## freestanding ZrO$_{2}$ membrane with (100) faces and 6 cation layers, derived from the polar oIII polymorph (Pca2_1), polarization along c, HF adsorbed on both sides, 1 per side per 26 Å² surface cell
LDA on r²SCAN+rVV10 geometries results
remark: not checked against measurements; the bare film is only metastable
integral adsorption energy per HF, starting from the uncovered film (negative for exothermic uptake): -2.717 eV

## freestanding HfO$_{2}$ membrane with (010) faces and 6 cation layers, derived from the polar oIII polymorph (Pca2_1), polarization along c, HF adsorbed on both sides, 2 per side per 26 Å² surface cell
HSE06 on r²SCAN+rVV10 geometries results
remark: not checked against measurements; the bare film is only metastable
integral adsorption energy per HF, starting from the uncovered film (negative for exothermic uptake): -2.278 eV

## freestanding Hf$_{0.5}$Zr$_{0.5}$O$_{2}$ membrane with (101) faces and 8 cation layers, derived from the polar oIII polymorph (Pca2_1), P ∥ c, alt. Hf/Zr planes, F⁻ ads. on (+) face, O swapped for F on (−) face, 1 each per 37 Å²
PBEsol on r²SCAN+rVV10 geometries results
remark: not checked against measurements; the bare film is only metastable
reaction energy per pair of surface charges added to the bare film, consuming HF and releasing H$_{2}$O (negative = favorable): -3.831 eV